According to r²SCAN, Ge on Si's site next to interstitial F in diamond cubic Si (Fd-3m) (charge -1, C3v symmetry) (remark: may depend on the cell's size and k-points) has a length of the defect's F-Si bond of 1.875 Å and a net μ_spin of 0 Bohr magnetons.